Simulation summary

When ordered Sn$_{0.5}$Si$_{0.5}$O$_2$ [C2, no. 5] is calculated with PBE, the shortest distance from Sn to its first shell of neighbours is 1.951 Å and the longest distance from Sn to its first shell of neighbours is 1.979 Å.

When ordered Sn$_{0.75}$Ge$_{0.25}$ [C2/m, no. 12] is calculated with PBEsol, the shortest distance from Sn to its first shell of neighbours is 2.830 Å and the longest distance from Sn to its first shell of neighbours is 3.114 Å.

When SnGeSiS$_6$ [Cc, no. 9] is calculated with r²SCAN, the shortest distance from Sn to its first shell of neighbours is 2.400 Å and the longest distance from Sn to its first shell of neighbours is 2.446 Å.

We ran PBEsol on Cu$_6$SnMoS$_8$ [Pm, no. 6] and found that its shortest distance from Sn to its first shell of neighbours is 2.421 Å and its longest distance from Sn to its first shell of neighbours is 2.428 Å.